- BaCuTh$_{2}$S$_{5}$ in I4/mcm: r²SCAN net magnetic moment 0.00 μB/atom
- Ca2Fe7O11 in P-1: r²SCAN+U net magnetic moment 0.00 μB/atom